Computed values

Within HSE06, Pd on Si's site in 4H-SiC (P63mc) (in its lowest form at each charge) (remark: not checked against measurements) is found to have a V_rel (q = -1, E_F = VBM) of 7.3 Å^3, an Ω_rel for q = -1 with E_F at the conduction-band minimum of 6.9 Å^3, a rate of change of the formation energy with equibiaxial tensile strain in (001), charge -1, Fermi level at the top of the valence band of -154 meV/% and a dE_f/dε (uniaxial stress ∥ [100], tensile ε > 0, q = -1, E_F = E_VBM) of -61 meV/%.

One N2 molecule in densified glassy SiO2 (lowest-energy interstitial site of one cell, centre 2.83 Å from the nearest pristine host atom, shortest contact with the host N···O 2.70 Å) was studied in rev-vdW-DF2 on r2SCAN+rVV10 geometries (remark: not checked against measurements; the glass is a bond-switching model), where its solution energy (relative to the free gas, negative if bound) equals 0.12 eV.

the intermediate in the aqueous cleavage of the Si-H bond of Si(OSiH3)3-H (a cluster model of silicon's native oxide) by HF with HCl (3 further explicit waters, etchant at 1 mol/L, its parts already together, associative path; at this point: adduct) was studied in B3LYP-D4/C-PCM, where its Si–H distance to the leaving group equals 1.461 Å, its interatomic distance between Si and F in the new bond equals 1.691 Å and its angle between the newly bound group and the leaving group at the reaction center equals 95 degrees.

Within r2SCAN-D4//ωB97X-D3(BJ), the gas-phase dissociative electron attachment e⁻ + Cr(acac)2 → Cr(acac)⁻ + acac (acac: acetylacetonato) (remark: not checked against measurements) is found to have an E_th (thermochemical, 0 K) of 4.67 eV.

Within RPBE//rev-vdW-DF2, Mo(321) with adsorbed cyclo-CH2CH2CH2CHCH (remark: the same calculation in rev-vdW-DF2 missed its lab check on binding energies) is found to have an adsorption free energy in the harmonic approximation at 200 °C and 10 Pa of 0.44 eV, an adsorption free energy in the harmonic approximation at 300 °C and 10 Pa of 0.71 eV and an adsorption free energy in the harmonic approximation at 400 °C and 10 Pa of 0.97 eV.

H2S adsorbed on clean tetragonal W2N(001) (β-Mo2N type) (undissociated, 0.68 molecules/nm²) was studied in rev-vdW-DF2 (remark: the same calculation in r2SCAN+rVV10 missed its lab check; the clean slab may have lower forms; the surface is metastable, as it has a lower form; at best metastable, as a reacted form is lower in r2SCAN+rVV10; a bond of the surface opens), where its adsorption energy (negative if bound) equals -1.08 eV.

gaseous C4H2 (name: butadiyne) was studied in r2SCAN-D4//ωB97X-D3(BJ), where its adiabatic ionization potential equals 9.68 eV.

CH3C(N)NC(CH2)CHO(ads) on Cu(111) was studied in r2SCAN+rVV10//rev-vdW-DF2 (remark: the same calculation in rev-vdW-DF2 missed its lab check), where its formation energy referenced to gas-phase CH4, H2O, NH3 and H2 equals 7.96 eV.

An O atom (neighbours Ga at 1.97 Å (which has 4 O), Zn at 2.03 Å (5 O), In at 2.09 Å (5 O), In at 2.33 Å (4 O); 2.39 Å from the defect) at an O vacancy (charge 0; the missing O was bonded to 1 In, 2 Ga and 1 Zn; nearest metals In at 1.6 Å, Zn at 2.0 Å, Ga at 2.3 Å, Ga at 2.5 Å and Ga at 2.8 Å) in amorphous InGaZnO4 (1 eV smearing, energy calibration from the experimental ZnO peak position) was studied in r2SCAN with half a core hole (remark: such values missed their lab check; a learned potential made the glass), where its rising-edge energy at 0.25 Mb in the O K-edge absorption spectrum equals 531.52 eV, its intensity-weighted mean energy of the O K-edge absorption (528–548 eV) equals 538.90 eV, its location of the 1st of 3 maxima in the O K-edge absorption cross-section equals 534.2 eV, its position of the 2nd of 3 oxygen K-edge absorption peaks equals 538.1 eV and its oxygen K-edge NEXAFS peak position (3rd peak out of 3) equals 542.6 eV.

the CClBr2 + Cl channel of gas-phase CCl2Br2 dissociation was studied in r2SCAN-D4//ωB97X-D3(BJ) (remark: not checked against measurements), where its 0 K bond dissociation energy equals 2.72 eV.

The reaction O-H* + HfCp2Cl2 → O-Hf(C5H5)Cl2* + CpH (HfCp2Cl2 = dichlorobis(cyclopentadienyl)hafnium) on O-terminated TiN(111) with 1 ML O on the sites of the next N layer and H on 1/3 of the O atoms (surface cell area 0.93 nm²) was studied in optB88-vdW//r2SCAN+rVV10 (remark: not checked against measurements), where its ΔE, separated reactants → adsorbed products equals -1.60 eV, its reaction energy from the separated reactants to the separated products equals -1.07 eV and its energy of desorption of the volatile product equals 0.53 eV.

an extra S atom at an in-layer interstitial site of free-standing ML 2H-WS2 at 2% tensile biaxial strain was studied in HSE06, where its stable charge state at midgap Fermi level equals 0.00 e, its maximum stable charge state equals 1 e and its smallest stable q (signed) equals 0.00 e.